Calculated properties

[r2SCAN+U] tetragonal tungsten bronze Ta5CeK2O15: mean atoms-in-molecules (AIM) charge on K = 0.88 e, mean atoms-in-molecules (AIM) charge on Ce = 2.19 e, mean atoms-in-molecules (AIM) charge on Ta = 3.07 e, mean atoms-in-molecules (AIM) charge on O = -1.29 e
[r2SCAN+rVV10] rhombohedral Au2Ba3 (R-3m, rhombohedral): mean atoms-in-molecules (AIM) charge on Ba = 0.95 e, mean atoms-in-molecules (AIM) charge on Au = -1.42 e
[r2SCAN+rVV10] B2 PuTe: mean atoms-in-molecules (AIM) charge on Pu = 1.13 e, mean atoms-in-molecules (AIM) charge on Te = -1.13 e
[DFT-r2SCAN] monoclinic Ga2RhHf2 (C2/m, monoclinic): mean atoms-in-molecules (AIM) charge on Hf = 1.55 e, mean atoms-in-molecules (AIM) charge on Rh = -1.54 e, mean atoms-in-molecules (AIM) charge on Ga = -0.78 e